La3AgGeS7 (P63): calculated and measured properties

Lattice constant c: calculated: DFT (PBE) 5.898 Å; r2SCAN meta-GGA 5.875 Å | experiment: 5.84 Å (hexagonal); 5.85 Å (hexagonal)
Band gap: calculated: DFT (PBEsol) 1.83 eV; r2SCANh 2.85 eV; SCAN 2.30 eV; DFT (PBE) 1.99 eV; DFT-LDA 1.83 eV; HSE06 hybrid DFT 2.81 eV; TPSS 2.05 eV; r2SCAN meta-GGA 2.29 eV; HSE06@PBE 3.41 eV | experiment: 2.5 eV (hexagonal)
Density: calculated: r2SCAN meta-GGA 4.87 g/cm³; r2SCANh 4.87 g/cm³; HSE06 hybrid DFT 4.9 g/cm³ | experiment: 4.966 g/cm³ (hexagonal, calculated from X-ray cell)
Lattice constant a: calculated: r2SCAN meta-GGA 10.49 Å; DFT (PBE) 10.5 Å | experiment: 10.423 Å (hexagonal)